DFT results

Within r2SCAN meta-GGA, WC-type TaN (+3% [0001] uniaxial strain) is found to have an average transverse strain of -0.465 %.